Computed values

Within DFT (r2SCAN), InBi2 (P6/mmm) (remark: doubtful: the k-mesh, or the interpolation on it, may be too coarse) is found to have a lattice parameter along the a axis of 5.735 Å and a lattice parameter c of 3.297 Å.